| Formula | Space group | System | Theory | Remark | Result |
|---|---|---|---|---|---|
| polar Pca2₁ phase of Hf₀.₅Zr₀.₅O₂ with 3.12 cat.% Mg and compensating vacancies on 1.56% of O sites | - | (001) film, εxx = εyy = 0%, single SQS cell (Zr₁₆Hf₁₅MgO₆₃), lowest unconstrained switching pathway found, 32 f.u. switched | HSE06 on r²SCAN+rVV10 geometries | - | calculated band gap (at the transition state) 5.61 eV |
| NbSi₂ | No. 180 | Nb randomly substituted for Si, c = 12.2/100 per lattice site, or 18% relative to Si sites only, static ions, directional average | PBEsol + Kubo-Greenwood | not checked against measurements | residual resistivity 193 μΩ cm; residual resistivity per defect concentration 16 μΩ cm per % of sites |
| amorphous 2:2:1 indium-gallium-zinc oxide | - | Ga atom (bonded to 4 O at 1.81 to 1.88 Å) (the higher in coupling of 2 such), defect-free, melt-quenched sample 6 | r²SCAN | such values missed their lab check; a learned potential made the glass; the sign means little, as η is near 1 | quadrupole coupling C_Q of ⁷¹Ga 14.0 MHz; field-gradient asymmetry η 0.90 |
| gas-phase protolytic ligand exchange between AlF₃ and CH₃CH(CH₃)OH forming Al(CH₃CH(CH₃)O)F₂ and HF | - | - | PBE0-D3(BJ)//ωB97X-D3(BJ) | - | reaction enthalpy at 298 K 36.2 kJ/mol |
| Cd + La system (two neutral atoms in free space) | - | lowest electronic state found, relative to the separated-atom limit | scalar-relativistic LDA | not checked against measurements | interaction energy (2.4 Å apart) 0.463 eV; interaction energy (2.6 Å apart) -0.312 eV; interaction energy (2.8 Å apart) -0.615 eV; interaction energy (3 Å apart) -0.669 eV |
| Ag | No. 225 | unsupported 2.37-nm-thick nanosheet with (111) faces, made, number of atomic layers N = 10 | RPBE on rescaled r²SCAN geometries | not checked against measurements | excess energy over the bulk crystal (0 K) 0.052 eV/atom; excess energy per nominal surface area (0 K) 0.54 J/m² |
| amorphous Si₃N₄ with surface densities of 4.3 NH₂ and 4.3 NH per nm² | - | reaction [C8H17O3P]H* + RuO4 → [C8H17O3P]ORuO2(OH)* at a full inhibitor layer of octylphosphonic acid (bound by OctPO3H2 + NH2* → PC8H18O3* + NH3; 4.3 per nm²), 1.16 nm² slab cell, gas phase at 10 Pa | transition-state theory on HSE06-D3(BJ)//r²SCAN+rVV10 | not checked against measurements; its edge-sharing tetrahedra may be unusually reactive; its electronic state is in doubt; one patch of a glass that a learned potential made; the slab has a lower form; with estimated vibrations | log10 of the net rate per site in s⁻¹, ignoring competing reactions (150 °C) -4.5; log10 of the net rate per site in s⁻¹, ignoring competing reactions (250 °C) -3.5; log10 of the net rate per site in s⁻¹, ignoring competing reactions (350 °C) -2.8 |
| Si dangling bond (backed by two Si and one O) with B in place of the Si near the interface of HfO2 on Si(001) | - | in the silicon, 0.5 Å away from interface 1 with HfO₂, top (001) face | HISS | one site in one model; shallow levels aren't counted | stable charge across the gap of Si 0.00 e |
| adsorbate-free Ir (111) facet | - | Cl atom (in BCl2; bonded to B) of reacted BCl3 (split into BCl2 (on Ir) and Cl (on Ir)), surface concentration Γ = 0.98 nm⁻² | r²SCAN ΔSCF on r²SCAN+rVV10 geometries | not checked against measurements; other products may be lower | core-level Cl 2p3/2 binding-energy shift (relative to Cl bonded to B in gaseous BCl3, after adding the adsorbate-free surface's work function) -2.14 eV; initial-state part of the Cl 2p3/2 shift (relative to Cl bonded to B in gaseous BCl3, after adding the adsorbate-free surface's work function) 0.20 eV; final-state (screening) part of the Cl 2p3/2 shift (relative to Cl bonded to B in gaseous BCl3, after adding the adsorbate-free surface's work function) -2.34 eV |
| interstitial H near the interface of Al2O3 on As-terminated In0.5Ga0.5As(001) | - | 9.2 Å into the In0.5Ga0.5As from interface 1, the upper As-terminated (001) face of In0.5Ga0.5As against Al2O3, bonded to 1 As + 1 In at charge +1, bonded to 1 Ga at charge -1, Fermi level at the VBM of In0.5Ga0.5As, against H2 molecules | r²SCAN | one site in one model; its depth differs with its charge; not checked against measurements | formation energy (charge -1) 1.93 eV |
| F + La system (two neutral atoms in free space) | - | lowest electronic state found, unrestricted calculation | scalar-relativistic r²SCAN | - | expectation value of S² (0.2 Å apart) 0.00; expectation value of S² (0.25 Å apart) 0.00; expectation value of S² (0.3 Å apart) 0.00; expectation value of S² (0.4 Å apart) 2.00; expectation value of S² (0.45 Å apart) 6.01; expectation value of S² (0.5 Å apart) 6.01 |
| amorphous 1:3:6 indium-gallium-zinc oxide | - | Zn atom (neighbours O at 1.90, 1.93 and 2.08 Å; H at 1.68 Å; nearest metal Ga at 3.05 Å; 1.68 Å from the defect) at an O vacancy holding one H (charge -1; as H on metal; the missing O was bonded to 2 Ga and 2 Zn; nearest metals Ga at 1.3 Å, Zn at 1.8 Å, Zn at 2.0 Å, Zn at 3.1 Å and Ga at 3.6 Å) | r²SCAN | not checked against measurements; a learned potential made the glass; metals trap two of the electrons, and in HSE06 such forms are almost never as stable as charge +1; includes a lasting rearrangement of the glass; without the cell's charged background, about 0.2 eV higher per unit of positive charge; with the core hole its sign may differ | initial-state Zn 1s binding-energy shift (relative to its element's mean in the defect-free film) 0.02 eV; initial-state Zn 1s binding-energy shift (relative to the same atom without the defect) 0.34 eV |
| reaction Ni(cyclo[C(CHCH3)CHCHCHCH])(EtCp)* → Ni(EtCp)* + cyclo[C(CHCH3)CHCHCHCH]* on Ni/Si-terminated NiSi(111) | - | - | harmonic transition-state theory on rev-vdW-DF2 | this method missed its lab check on barriers; the barrier may be far too high, as the path may not begin at the reactant's lowest pose | log10 of the forward rate constant in s⁻¹ (200 °C) 8.9; log10 of the forward rate constant in s⁻¹ (300 °C) 9.8; log10 of the forward rate constant in s⁻¹ (400 °C) 10.5; log10 of the backward rate constant in s⁻¹ (300 °C, per site at unit coverages) -1.1 |
| AlRu | No. 221 | unsupported 1.9-nm-thick nanosheet with (110) faces, made, 9 atomic planes, ordered array of 7.9 O adatoms per nm² on the upper surface | r²SCAN | this method missed its lab check on elements' work functions; magnetic here, unlike the bulk, perhaps spuriously | work function (mean of the top and bottom faces) 5.29 eV |
| bare amorphous Al2O3 | - | top Al atom (originally bonded to 3 O) carrying 2 HCOO (the surface has 2 H on its O atoms), 1.11 nm² cell | r²SCAN+rVV10 | one patch of a glass that a learned potential made | Bader charge of the Al atom 2.60 e; total Bader charge of the ligands -1.77 e; outward displacement of the Al atom 0.67 Å; length of the Al atom's shortest bond to the surface 1.77 Å; number of the Al atom's remaining bonds to the surface 3 |
| m-HfO₂ | - | sodium substituting for hafnium, charge -3, atom: O with 2 Hf at 1.94 to 2.02 Å and 1 Na at 2.21 Å, 2.2 Å from the defect | r²SCAN ΔSCF | such values missed their lab check | core-level O 1s binding-energy shift (relative to the same site in the perfect crystal) -1.44 eV; core-level O 1s binding-energy shift (relative to the mean over O's sites in the perfect crystal) -1.68 eV; initial-state part of the O 1s shift (relative to the same site in the perfect crystal) -1.42 eV; final-state (screening) part of the O 1s shift (relative to the same site in the perfect crystal) -0.02 eV |
| 4H-CSi | - | lithium substituting for carbon, 4H, [Li_C(k)] = 1×10²⁰ cm⁻³, q = +3, Li atom relaxed off-site, akin to an interstitial–vacancy complex, electron–phonon scattering not included, T = 300 K, BTE-RTA | HSE06 (partly with r²SCAN force constants) + T-matrix and Boltzmann transport | the same calculation in r2SCAN missed its lab check on dopants that give free carriers; the defect's scattering is probably a little low; from a small supercell, whose images affect the defect strongly | phonon frequency (below which 50% of the heat is carried) 2.4 THz; phonon mean free path (below which 50% of the heat is carried) 2100 nm |
| CH₃-passivated Si(111) with one CH₃ per outermost Si atom | - | etch step (*Si)3Si(CH3) + H2O(g) + H2O(g) → (*Si)3Si(OH) + CH4(g) + H2O(g) (H2O replacing CH3, with a second H2O as the proton's relay), 1.15 nm² surface cell | r²SCAN+rVV10 | this method missed its lab check on barriers | activation barrier (from the adsorbed state) 3.22 eV; transition-state energy (relative to the separated reactants) 2.71 eV; reverse barrier (from the adsorbed products) 4.07 eV |
| extra Cu atom in FSG dielectric (SiOF) (7% F) | - | in charge state 0, mean value across supercells | r²SCAN+rVV10 on r²SCAN geometries | not checked against measurements; the glass is a bond-switching model | barrier to migrate 10 Å from its lowest site 0.38 eV |
| [Ga(NH₃)(H₂O)₅]3+ cation in aqueous media | - | six-coordinate octahedral, total spin 0 | B3LYP-D4/C-PCM with no outer waters | - | highest harmonic wavenumber 3788 cm-1 |
| the gas-phase dissociative electron attachment e⁻ + PCl2Br → PCl2⁻ + Br | - | - | PBE0-D3(BJ)//ωB97X-D3(BJ) | not checked against measurements | thermochemical threshold energy at 0 K 1.14 eV |
| single Cl-for-O substitution in a low-density model of amorphous InGaZnO₄ at 5.24 g/cm³ | - | relative to half a molecule each of Cl₂ and O₂, electron chemical potential at the CBM, O site with original nearest neighbours Zn at 1.99, 2.00 Å and In at 2.05, 2.16 Å | HSE06 (relaxed in HSE06) | a learned potential made the glass; not checked against measurements; one site in one model; includes a lasting rearrangement of the glass | formation energy (charge +1) 1.37 eV |
| a-Ta₂O₅ surface (4.7 OH·nm⁻²) after conversion of Mo(CO)₆ to Mo(CO)₅* with CO evolution | - | reaction Mo(CO)5* + H2 → Mo(CO)5(H2) (which leaves the surface), 1.27 nm² slab cell, gas phase at 10 Pa | transition-state theory on ωB97M-V//r²SCAN+rVV10 | not checked against measurements; one patch of a glass that a learned potential made; the slab has a lower form | log10 of the net rate per site in s⁻¹, ignoring competing reactions (150 °C) -2.2; log10 of the net rate per site in s⁻¹, ignoring competing reactions (250 °C) -0.8; log10 of the net rate per site in s⁻¹, ignoring competing reactions (350 °C) 0.2; log10 of the net rate per site in s⁻¹, ignoring competing reactions (450 °C) 0.9 |
| PRu₂ | No. 62 | geometry optimized at the r²SCAN level, axis convention b < a < c | LAK | - | ballistic conductance per area (across the (001) plane) 0.339 ×10¹⁵ S/m²; ballistic conductance per area (across the (100) plane) 0.378 ×10¹⁵ S/m²; ballistic conductance per area (across the (010) plane) 0.307 ×10¹⁵ S/m²; ballistic conductance per area (across the (110) plane) 0.322 ×10¹⁵ S/m²; ballistic conductance per area (across the (101) plane) 0.355 ×10¹⁵ S/m²; ballistic conductance per area (across the (011) plane) 0.298 ×10¹⁵ S/m² |